First-principles data

formula; space group; case; method; remark; result
CGe2Si; #6; neutral silicon vacancy (next to 2 Ge and 2 Si), periodic cell with 24 atoms; DFT (PBEsol); -; electronic density of states near the Fermi level (within about 0.4 eV) 0.173 states/eV per atom
NiO2Te; #166; fluorine substituting for oxygen, sublattice concentration 1/16; DFT (r2SCAN); -; "electronic density of states near the Fermi level (within about 0.4 eV) 0.204 states/eV per atom; total magnetization of the cell 0.091 Bohr magnetons; maximum local spin moment 1.643 Bohr magnetons"
CrTi3C2N2; P4mm; -; DFT (PBEsol); -; "electronic density of states near the Fermi level (within about 0.4 eV) 0.309 states/eV per atom; maximum local spin moment 1.879 Bohr magnetons"
CN6Nb4Ta3; #107; -; MS-PBEl; -; electronic density of states near the Fermi level (within about 0.4 eV) 0.406 states/eV per atom
Al3Au7; #186; mercury substituting for aluminum, sublattice concentration 1/12; hybrid DFT (HSE06); -; electronic density of states near the Fermi level (within about 0.4 eV) 0.232 states/eV per atom
LaMg2Si2; #139; arsenic substituting for silicon, 6.25% As doping; hybrid DFT (HSE06); -; electronic density of states near the Fermi level (within about 0.4 eV) 0.340 states/eV per atom
C2InNb4Si; #187; -; hybrid DFT (HSE06); -; electronic density of states near the Fermi level (within about 0.4 eV) 0.342 states/eV per atom
MoTaW6; #123; hafnium substituting for tantalum, sublattice concentration 1/4; DFT (r2SCAN); -; electronic density of states near the Fermi level (within about 0.4 eV) 0.384 states/eV per atom
Ba2CuGa3Ge4; P-4m2; neutral Ge interstitial, 30-atom cell; HSE12s; -; electronic density of states near the Fermi level (within about 0.4 eV) 0.247 states/eV per atom
Sn3Se4; R-3m; -; vdW-DF-C09; -; electronic density of states near the Fermi level (within about 0.4 eV) 0.457 states/eV per atom
AlC2Zr3 MAX phase; -; scandium substituting for zirconium (3-fold site), 4.17% Sc doping; SCAN+rVV10; -; electronic density of states near the Fermi level (within about 0.4 eV) 0.284 states/eV per atom
GaPd3Pt12; #123; -; DFT (r2SCAN); -; electronic density of states near the Fermi level (within about 0.4 eV) 1.204 states/eV per atom
A15 Nb3Pt; Pm-3n; Ni substituting for Pt, 1 in 8; hybrid DFT (HSE06); -; electronic density of states near the Fermi level (within about 0.4 eV) 0.839 states/eV per atom
W2MoPd; P4/nmm; -; DFT (r2SCAN); doubtful: the average over energy may be far from the value at the Fermi level itself, and can even change the other way; electronic density of states near the Fermi level (within about 0.4 eV) 0.714 states/eV per atom
1T-NbTe2; -; -; WC; -; electronic density of states near the Fermi level (within about 0.4 eV) 0.605 states/eV per atom
Co3Cu2Ni5; #156; aluminum substituting for nickel (site 5 of 5), 20% Al doping; PBEsol+SOC; -; "electronic density of states near the Fermi level (within about 0.4 eV) 1.080 states/eV per atom; maximum local spin moment 1.741 Bohr magnetons; largest orbital moment magnitude on any atom 0.080 Bohr magnetons"
MgW2O6; Pmn21; Ca substituting for Mg, 1 in 4; HISS; -; electronic density of states near the Fermi level (within about 0.4 eV) 0.221 states/eV per atom
Hf4InTe8; #166; neutral hafnium vacancy (site 2 of 2), periodic cell with 26 atoms; optB86b-vdW; -; electronic density of states near the Fermi level (within about 0.4 eV) 0.401 states/eV per atom
Se; #221; -; DFT (r2SCAN); -; electronic density of states near the Fermi level (within about 0.4 eV) 0.491 states/eV per atom
Ta7W5; #65; titanium substituting for tungsten (next to 7 Ta and 7 W), sublattice concentration 1/10; BLYP; -; electronic density of states near the Fermi level (within about 0.4 eV) 0.939 states/eV per atom
CuSr; #62; -; r2SCAN+SOC; -; electronic density of states near the Fermi level (within about 0.4 eV) 0.539 states/eV per atom
Co7Ru5; #156; nickel substituting for ruthenium (site 4 of 5), 6.67% Ni doping; DFT (PBEsol); -; "electronic density of states near the Fermi level (within about 0.4 eV) 1.119 states/eV per atom; spin polarization near the Fermi level -15.14 %; total magnetization of the cell 27.25 Bohr magnetons; maximum local spin moment 1.665 Bohr magnetons"
Al2AsSb; R-3m; neutral Al vacancy, 28-atom cell; DFT (PBEsol); -; electronic density of states near the Fermi level (within about 0.4 eV) 0.353 states/eV per atom
Au3AgSn3; R-3; Cd substituting for Ag, 1 in 4; DFT (PBEsol); -; electronic density of states near the Fermi level (within about 0.4 eV) 0.358 states/eV per atom
Zr4Fe3RuCo16; P-43m; -; SOGGA11; -; "electronic density of states near the Fermi level (within about 0.4 eV) 1.387 states/eV per atom; spin polarization near the Fermi level -53.99 %; maximum local spin moment 2.787 Bohr magnetons"
CuIrMo6; #200; neutral molybdenum vacancy, periodic cell with 32 atoms; HISS; -; electronic density of states near the Fermi level (within about 0.4 eV) 0.711 states/eV per atom
rhombohedral Sb; R-3m; Zr substituting for Sb, 1 in 54; DFT (PBEsol); -; electronic density of states near the Fermi level (within about 0.4 eV) 0.320 states/eV per atom
CoIn2; #140; -; DFT (LDA); -; electronic density of states near the Fermi level (within about 0.4 eV) 0.720 states/eV per atom
C8In4P4ScTi15; #156; -; HISS; -; electronic density of states near the Fermi level (within about 0.4 eV) 0.344 states/eV per atom
orthorhombic Al6Mn; -; -; BEEF-vdW; -; electronic density of states near the Fermi level (within about 0.4 eV) 0.353 states/eV per atom
Co4NiSi10; #139; iridium substituting for cobalt (site 2 of 2), 25% Ir doping; DFT (r2SCAN); -; electronic density of states near the Fermi level (within about 0.4 eV) 0.256 states/eV per atom
BaCo2N2; #140; -; WC; -; electronic density of states near the Fermi level (within about 0.4 eV) 0.287 states/eV per atom